Within ωB97X-D3(BJ), gaseous Te(tBu)F (name: (tert-butyl)fluorotellurium) is found to have a Hirshfeld charge on Te of 0.22 e, a Hirshfeld charge on the tert-butyl group of 0.02 e and a Hirshfeld charge on F of -0.24 e.
gaseous TeHF⁺ (doublet, cation of: fluorohydridotellurium) was studied in ωB97X-D3(BJ), where its Hirshfeld charge on Te equals 1.00 e, its Hirshfeld charge on H equals 0.10 e, its Hirshfeld charge on F equals -0.09 e, its Hirshfeld atomic spin population of tellurium equals 0.90, its Hirshfeld atomic spin population of hydrogen equals 0.01 and its Hirshfeld atomic spin population of fluorine equals 0.09.
Within ωB97X-D3(BJ), gaseous TeO2Br2⁺ (doublet, cation of: dibromodioxotellurium) is found to have a Hirshfeld charge on Te of 0.85 e, a least positive Hirshfeld partial charge among the oxygen atoms of -0.25 e, a maximum Hirshfeld atomic charge q_max(O) of -0.03 e, a least positive Hirshfeld partial charge among the bromine atoms of 0.21 e, a maximum Hirshfeld atomic charge q_max(Br) of 0.22 e and a Hirshfeld atomic spin population of tellurium of 0.03.
Within ωB97X-D3(BJ), gaseous Te(NCO)2 (name: bis(isocyanato)tellurium) is found to have a Hirshfeld charge on Te of 0.41 e and a Hirshfeld charge on each isocyanato ligand of -0.20 e.
gaseous TeH(OEt)⁺ (doublet, cation of: ethoxohydridotellurium) was studied in ωB97X-D3(BJ), where its Hirshfeld charge on Te equals 0.80 e, its Hirshfeld charge on the terminal H atom bonded to the central Te equals 0.07 e, its Hirshfeld charge of the OEt ligand equals 0.13 e, its Hirshfeld atomic spin population of tellurium equals 0.75, its Hirshfeld spin on the terminal H bound directly to the central Te equals 0.01 and its net Hirshfeld spin of the OC2H5 fragment equals 0.24.